Calculations on Si3≡C• adatom over a second-layer C near the polar-face nitrided SiO2/4H-SiC interface (0.5 Å into the amorphous SiO2 from interface 1, the Si face, (0001), of 4H-SiC against nitrided SiO2, total charge +1, reaction: C-H → bare C + H in a nearby bond) with r²SCAN (remark: one path at one site in one model; the bonds that change differ from those named; an end point may not be fully relaxed; the same calculation in HSE06 missed its lab check) yield an energy of the initial state relative to the neutral passivated site alone and a hole at the valence edge of 4H-SiC of 0.47 eV.